Simulation summary

crystal; space group; case; functional; ionization potential [eV]
Sc₂S₃; Fddd, no. 70; (1 0 0) surface; r2SCAN; 5.8